First-principles data

With r²SCAN shifted to the HSE06 gap, we obtain for Al2CuLiS4 [I-4] an E_onset (direct absorption, α = 1/μm) of 3.93 eV, a calculated energy difference ΔE (absorption onset minus band gap) of 0.30 eV, an E_onset (direct absorption, α = 10/μm) of 4.41 eV, an α_direct at λ = 589 nm of 0.00 per μm and an ideal PCE at 0.5 μm absorber thickness (direct transitions only) of 0.2 %.
Calculations on ScCs3S3 [C2/m] with r²SCAN+rVV10 shifted to the HSE06 gap yield an E_onset (direct absorption, α = 1/μm) of 3.96 eV, a calculated energy difference ΔE (absorption onset minus band gap) of 0.40 eV, an E_onset (direct absorption, α = 10/μm) of 4.40 eV, an α_direct at λ = 589 nm of 0.00 per μm and an ideal PCE at 0.5 μm absorber thickness (direct transitions only) of 0.2 %.
With r²SCAN+U shifted to the HSE06 gap, we obtain for CsZnVP6O18 [P1] an E_onset (direct absorption, α = 1/μm) of 4.96 eV, a calculated energy difference ΔE (absorption onset minus band gap) of 1.49 eV, an E_onset (direct absorption, α = 10/μm) of 8.05 eV, an α_direct at λ = 589 nm of 0.00 per μm and an ideal PCE at 0.5 μm absorber thickness (direct transitions only) of 0.2 %.
Calculations on SnMg2F6 [P-31m] with r²SCAN shifted to the HSE06 gap yield an E_onset (direct absorption, α = 1/μm) of 5.66 eV, a calculated energy difference ΔE (absorption onset minus band gap) of 0.17 eV, an E_onset (direct absorption, α = 10/μm) of 5.81 eV, an α_direct at λ = 589 nm of 0.00 per μm and an ideal PCE at 0.5 μm absorber thickness (direct transitions only) of 0.0 %.